Calculated properties

We ran DFT-PBEsol on a tetragonal MgSc₃In₂(110) slab [No. 123] (7.5 Å thick) and found that its specific surface energy is 1.20 J m-2. We ran DFT-PBEsol on monoclinic KZnScCl₆ [No. 5] and found that its mean atomic volume is 27.1 A^3/atom. When a neutral Cu vacancy in Mg2IrCuO6 [R3] (40-atom cell) is calculated with DFT (r2SCAN), the average DOS within approximately ±0.4 eV of the Fermi level is 0.588 states/eV per atom. We ran DFT (r2SCAN) on rubidium-site barium (7-fold site) in monoclinic Rb₂LiAsO₄ [No. 4] (1 out of 8) and found that its calculated max. energy gap near EF is 2.049 eV and its calculated electronic gap between occupied and empty levels is 0.994 eV. When a neutral silicon antisite on the tin site (site 1 of 2) in monoclinic SnSi₆ [No. 8] (supercell of 42 atoms, under tin-rich conditions) is calculated with DFT (LDA) (remark: doubtful: it includes the strain energy of another functional's geometry), the energy of formation is -0.60 eV. When a neutral vacant platinum site (site 4 of 5) in tetragonal NbMoPt₁₄ [No. 123] (32 atoms per supercell) is calculated with r2SCAN+SOC, the average DOS within approximately ±0.4 eV of the Fermi level is 0.843 states/eV per atom. When RuPt5Ag4Cu4 [P1] is calculated with SevenNet-l3i5 (machine-learned potential), the bulk modulus B is 160 GPa. We ran DFT (r2SCAN) on a neutral Pt-on-La antisite in La2Pt3NiSi4 [P-4m2] (30-atom cell, from the pure elements) and found that its energy of formation is 3.84 eV. We ran DFT (r2SCAN) on a tetragonal Hf₂CN(101) slab [No. 141] (8.1 Å thick) and found that its average nearest-neighbor distance is 2.150 Å, its vertical distance between the film's topmost and bottommost nuclei is 6.976 Å and its minimum distance between any two atoms is 2.074 Å. When phosphorus-site antimony (site 3 of 4) in rhombohedral In₅Ga₃P₄As₄ [No. 160] (1 out of 12) is calculated with MACE-MPA-0+D3(BJ) (machine-learned potential), the substitution energy is 0.67 eV. When a neutral vacant indium site (site 2 of 6) in trigonal In₆P₂As₃Sb [No. 156] (36 atoms per supercell) is calculated with DFT (r2SCAN), the mean outward relaxation of the nearest neighbours around the defect is 0.059 Å and the maximum host-atom displacement is 0.082 Å. When a neutral Rb vacancy in Rb2NaMnH6 [P-3m1] (60-atom cell, from the pure elements) is calculated with DFT (r2SCAN), the energy of formation is 1.34 eV. When a tetragonal AgAl₃(001) slab [No. 129] (15.8 Å thick) is calculated with DFT (LDA), the average DOS within approximately ±0.2 eV of the Fermi level is 0.360 states/eV per atom. We ran PBEsol+DMFT on a tetragonal FePt₂Ni(100) slab [No. 119] (5.6 Å thick) and found that its calculated band gap Eg is 0.00 eV. We ran DFT (r2SCAN) on arsenic-site antimony (next to 4 In) in orthorhombic In₅Ga₂P₅As₂ [No. 44] (1 out of 4) and found that its substitution energy is 0.69 eV. We ran TM on an orthorhombic HfPt₃Pd₄(010) slab [No. 71] (8.0 Å thick) and found that its average DOS within approximately ±0.2 eV of the Fermi level is 0.918 states/eV per atom.